According to rSCAN, In3Al5PAs7 (space group Pm) (remark: doubtful: it includes the strain energy of another functional's geometry) has a heat of formation of -0.54 eV atom⁻¹.